Simulation summary

Ru(0001) with a quarter monolayer of atomic oxygen adsorbed at hcp hollows in a (2×2) arrangement, Ru atom (bonded to H and 5 C, and to O and 3 Ru of the surface) of intact adsorbed (benzene)(1,3-cyclohexadiene)ruthenium, coverage = 0.99/nm2 | r²SCAN on r²SCAN+rVV10 geometries (remark: partly dissociated, with a bond stretched by over 18%; at best metastable, as a reacted form is lower) | net Bader charge of the ruthenium atom in the ground state 0.56 e | Bader charge of Ru with the core hole (hole charge included) 0.23 e | Bader electrons gained by the adsorbate upon core-hole creation (overestimates the charge transfer) 0.96